Task: estimate the GGA-PBEsol result for orthorhombic titanium nickel germanide TiNiGe (Pnma) (biaxial ε_∥ = -1.5%, (001) plane).
Answer: lowest optical-branch frequency at the BZ center (negative for an imaginary mode) 114.1 cm^-1

Q: What does PET-OMAD-S+D3(BJ) (machine-learned potential) give for hexagonal bismuth selenide chloride (P6₃mc)?
A: The lowest optical-branch frequency at the BZ center (negative for an imaginary mode) is 25.42 cm^-1.

Q: What does GGA-PBEsol give for tetragonal CuTiSiP (P4/nmm)?
A: The lowest optical-branch frequency at the BZ center (negative for an imaginary mode) is 117.3 cm^-1.

Q: What does LDA give for trigonal Sn₆SiC (P3m1) (biaxial ε_∥ = +1.5%, (0001) plane)?
A: The lowest optical-branch frequency at the BZ center (negative for an imaginary mode) is 30.74 cm^-1.

Task: estimate the PET-OMat-S (machine-learned potential) result for Ag2CuZn (C2/m).
Answer: lowest optical-branch frequency at the BZ center (negative for an imaginary mode) 78.94 cm^-1

Q: What does GGA-PBEsol give for triclinic LaInNa₂IBr₅ (P1)?
A: The lowest optical-branch frequency at the BZ center (negative for an imaginary mode) is 33.20 cm^-1, the mean clamped-ion dielectric constant is 3.835 and the static refractive index n(0) averaged over directions is 1.958.

Task: estimate the r²SCAN+rVV10 result for monoclinic PbBrI (P2₁/m) (biaxial ε_∥ = -1%, (100) plane).
Answer: lowest optical-branch frequency at the BZ center (negative for an imaginary mode) 19.75 cm^-1

Q: What does rev-vdW-DF2 give for GaAl3AsSb3 (Amm2)?
A: The lowest optical-branch frequency at the BZ center (negative for an imaginary mode) is 37.50 cm^-1.

Q: What does GGA-PBEsol give for L12 MnPd3 (Pm-3m)?
A: The lowest optical-branch frequency at the BZ center (negative for an imaginary mode) is 147.4 cm^-1.

Q: What does r²SCAN give for trigonal Cs₃F₂Br (P3̄m1)?
A: The lowest optical-branch frequency at the BZ center (negative for an imaginary mode) is 40.83 cm^-1, the mean clamped-ion dielectric constant is 2.430, the static refractive index n(0) averaged over directions is 1.559 and the refractive index difference n_e − n_o is 0.016.

Task: estimate the MACE-MPA-0+D3(BJ) (machine-learned potential) result for monoclinic copper niobium oxide CuNbO₃ (C2/m) ((001) biaxial strain, ε_∥ = +2%, ε_⊥ = 0).
Answer: lowest optical-branch frequency at the BZ center (negative for an imaginary mode) 35.11 cm^-1

Task: estimate the r²SCAN result for tetragonal Rh₅Cd intermetallic (P4/mmm) (uniaxial strain ε = +1.2% along [110]).
Answer: lowest optical-branch frequency at the BZ center (negative for an imaginary mode) 79.68 cm^-1

Task: estimate the GGA-PBEsol result for MgGa2HfO6 (R3) (-2.4% uniaxial strain along [11-20]).
Answer: lowest optical-branch frequency at the BZ center (negative for an imaginary mode) 138.2 cm^-1, mean clamped-ion dielectric constant 4.298 and static refractive index n(0) averaged over directions 2.073

Task: estimate the HSE result for TlNaTeBr4Cl2 (C2) (on the lattice of KNaTeBr4Cl2).
Answer: lowest optical-branch frequency at the BZ center (negative for an imaginary mode) 16.42 cm^-1

Task: estimate the LDA result for rhombohedral Cs₂Ge₂O₃ (R3̄m).
Answer: lowest optical-branch frequency at the BZ center (negative for an imaginary mode) -45.69 cm^-1

Q: What does MEAM (force field) give for L12 Ni₃Mn (Pm3̄m) (biaxial ε_∥ = +0.8%, (001) plane)?
A: The lowest optical-branch frequency at the BZ center (negative for an imaginary mode) is 205.8 cm^-1.

Q: What does LDA give for AgNCO (P21/m) (+2% biaxial strain in the (001) plane)?
A: The lowest optical-branch frequency at the BZ center (negative for an imaginary mode) is 34.89 cm^-1.

Task: estimate the GGA-PBEsol result for Ti3Au2NiInAl2 (Amm2).
Answer: lowest optical-branch frequency at the BZ center (negative for an imaginary mode) 68.67 cm^-1

Task: estimate the r²SCAN+D3(BJ) result for RbSc2Cl7 (Cmmm).
Answer: lowest optical-branch frequency at the BZ center (negative for an imaginary mode) 46.70 cm^-1, mean clamped-ion dielectric constant 3.476 and static refractive index n(0) averaged over directions 1.864

Task: estimate the PET-OMat-S (machine-learned potential) result for Hf2VMoGa2 (P-4m2).
Answer: lowest optical-branch frequency at the BZ center (negative for an imaginary mode) 85.42 cm^-1

Task: estimate the GGA-PBEsol result for cubic Mn₂CoGa intermetallic (F4̄3m) ((111) biaxial strain, ε_∥ = +2.4%, ε_⊥ = 0) (remark: doubtful).
Answer: lowest optical-branch frequency at the BZ center (negative for an imaginary mode) 199.5 cm^-1

Task: estimate the r²SCAN result for rhombohedral Na₃TeO₃F₃ (R3).
Answer: lowest optical-branch frequency at the BZ center (negative for an imaginary mode) 132.8 cm^-1, mean clamped-ion dielectric constant 2.359, static refractive index n(0) averaged over directions 1.536 and refractive index difference n_e − n_o -0.019

Task: estimate the GGA-PBEsol result for tetragonal rubidium gallium bromide Rb₄GaBr₅ (I4).
Answer: lowest optical-branch frequency at the BZ center (negative for an imaginary mode) 38.00 cm^-1, mean clamped-ion dielectric constant 3.020, static refractive index n(0) averaged over directions 1.738 and refractive index difference n_e − n_o -0.008

Task: estimate the GGA-PBEsol result for trigonal tantalum chromium carbide TaCrC (P3m1) (biaxial ε_∥ = +1.5%, (112̄0) plane).
Answer: lowest optical-branch frequency at the BZ center (negative for an imaginary mode) 192.9 cm^-1